Computed values

MACE-MPA-0 (machine-learned potential) gives NiCoV2Si2 [P-4m2] (ε_biax = +1% in the (001) plane, all other strains zero) an energy relative to the unstrained cell of 3.348 meV/atom and a mean in-plane stress, positive in tension of 3.846 GPa.
PET-OMat-S (machine-learned potential) predicts that Co5RuMoW [C2] (-1.6% [010] uniaxial strain) has an energy relative to the unstrained cell of 3.724 meV/atom and a uniaxial stress, positive in tension of -6.117 GPa.
GFN1-xTB (tight binding) gives Ge3Sn3Si2 [Cm] (+1.5% biaxial strain in the (001) plane, other dimensions held) an energy relative to the unstrained cell of 5.495 meV/atom and a mean in-plane stress, positive in tension of 2.151 GPa.
GFN1-xTB (tight binding) predicts that AlIn3NAs3 [P3m1] (biaxially strained by +2.4% in the (0001) plane) has an energy relative to the unstrained cell of 6.715 meV/atom and a mean in-plane stress, positive in tension of 2.010 GPa.